First-principles data

When Al-substituted rutile TiO$_2$ (8-f.u. supercell, 2 Al_Ti, 1 oxygen vacancy) ((101) epilayer commensurately strained on IrO$_2$, most stable atomic arrangement identified, sp. gr. P1) is calculated with r2SCAN+rVV10 (remark: not checked against measurements; the film keeps a shear from its dopants' order), the in-plane epitaxial strain applied through basal lattice constant a (positive for tension) is -1.32 % and the c-parameter misfit strain imposed on the film plane (+ tensile, − compressive) is 7.01 %. We ran r2SCAN ΔSCF on r2SCAN+rVV10 geometries on a Cl atom (bonded to O of the surface) of reacted Cl2 (split into Cl (on O) and Cl (on In)) on bare bixbyite In2O3(111) (coverage 0.56 per nm²) (remark: its lab check passed, but had no case like this; other products may be lower; less sure, as electrons probably drifted into a level that the hole pulls down) and found that its BE(Cl 2p3/2) relative to E$_{vac}$ of the surface prior to adsorption (single-line experimental calibration) is 205.44 eV.